| Crystal | Space group | Case | Functional | Remark | First (lowest) phonon-scattering resonance frequency, from phase shifts, whether sharp or broad [THz] |
|---|---|---|---|---|---|
| c-boron nitride | - | interstitial Li atom, charge state +1 | PBEsol (partly with r2SCAN force constants) + T-matrix | not checked against measurements; the defect's scattering is probably a little low; a charged defect's resonance can depend on the cell's size | 23 |
| corundum-type gallium oxide | - | interstitial F atom, charge state -1 | r2SCAN + T-matrix | not checked against measurements; the defect's scattering is probably a little low; a charged defect's resonance can depend on the cell's size | 4.1 |
| cubic boron arsenide | F-43m | Zn atom occupying a B lattice site, charge state -1 | PBEsol (partly with r2SCAN force constants) + T-matrix | not checked against measurements | 3.3 |
| cubic indium phosphide | F-43m | Au atom occupying an In lattice site, neutral defect with 2 unpaired electrons | r2SCAN + T-matrix | not checked against measurements; leaves out scattering by the defect's spin or reorientation; sensitive to a small gap between the defect's levels | 0.91 |
| zinc-blende aluminum phosphide | F-43m | interstitial O atom, charge state -2 | r2SCAN + T-matrix | not checked against measurements; the defect's scattering is probably a little low; a charged defect's resonance can depend on the cell's size | 5.1 |